DFT-HSE06 predicts that the (010) face of Rb2SrSn2Se4 (C2/m, No. 12) (4.2 Å thick film) has an E_vac − E_CBM of 3.03 eV.

DFT-r2SCAN gives the (010) face of Cs2AgCuO4 (Amm2, No. 38) (5.2 Å thick film) an E_vac − E_CBM of 1.82 eV.

N12 gives the (010) face of Ag2SiSe3 (P21/c, No. 14) (10.3 Å thick film) an E_vac − E_CBM of 3.63 eV.

DFT-r2SCAN predicts that the (100) face of Cs2PdH4 (P42/mnm, No. 136) (15.3 Å thick film) has an E_vac − E_CBM of 1.20 eV.

DFT-HSE06 gives the (010) face of AgOF (C2/m, No. 12) (9.6 Å thick film) an E_vac − E_CBM of 5.54 eV.

DFT-PBEsol gives the (010) face of CuInSTe (Cc, No. 9) (8.2 Å thick film) an E_vac − E_CBM of 4.14 eV.

rev-vdW-DF2 predicts that a 2D sheet of InSiTe3 (P-31m, No. 162) (3 monolayers) has an E_vac − E_CBM of 4.86 eV.

r2SCAN+D3(BJ) predicts that a 2D sheet of VTeI (P21/m, No. 11) (2 monolayers) has an E_vac − E_CBM of 4.56 eV.

HISS+SOC predicts that the (101) face of Cs2RuO2Cl4 (I4/mmm, No. 139) (11.6 Å thick film) has an E_vac − E_CBM of 4.02 eV.

DFT-r2SCAN predicts that the (11-20) surface of CsRbLa2O4 (P-6m2) (7.4 Å film) has an E_vac − E_CBM of 0.60 eV.

TM gives a thin (11-20)-oriented layer of Li2TlAsI6 (around 11 Å in thickness, indices relative to the ordered structure's axes, outermost I exchanged for Br) (remark: doubtful: a label or description may not fit the structure that was computed) an E_vac − E_CBM of 4.31 eV.

Experimentally, CdTe (F-43m) has an electron affinity of 4.28 eV (p-type). DFT (LDA) predicts that the (001) face of cadmium telluride (Pnma, No. 62) (11.5 Å thick film) has an E_vac − E_CBM of 4.34 eV.

DFT-HSE06 predicts that the (11-20) surface of In3GaAsSb3 (R3m) (11.2 Å film) has an E_vac − E_CBM of 3.92 eV.

DFT (LDA) predicts that a 2D sheet of HfZrPtSe6 (Cm, No. 8) (1-layer slab) has an E_vac − E_CBM of 5.01 eV.

r2SCAN+D3(BJ)-ATM predicts that the (110) face of Cs2TlRuF6 (Fm-3m, No. 225) (9.8 Å thick film) has an E_vac − E_CBM of 3.72 eV.

DFT-PBEsol gives the (010) face of AgBi2S3Cl (P21/m, No. 11) (7.9 Å thick film) an E_vac − E_CBM of 4.27 eV.